Formula  Space group  Theory  Formation energy per atom [eV per atom]
ScAl₂BAs₄  P3m1  PBE  -0.2
Eu2Os3B5  C2  PBE+U  -0.3
MgCd₃S₃Se  Pm  PBE  -0.8
ScGaN₂  R3̄m  PBEsol  -1.1